| crystal | symmetry | method | ΔE (zinc blende − this structure) [meV atom⁻¹] |
|---|---|---|---|
| B1 sodium fluoride | - | DFT-r2SCAN | 138 |
| AsTe | Fm-3m | DFT-r2SCAN | 369 |
| BaPo | Fm-3m | r2SCAN+rVV10 | 389 |
| CeSb | Fm-3m | DFT-r2SCAN | 598 |
| actinium antimonide AcSb | Fm3̄m, #225 | r2SCAN+rVV10 | 594 |
| NaCl-type strontium sulphide | - | r2SCAN+rVV10 | 375 |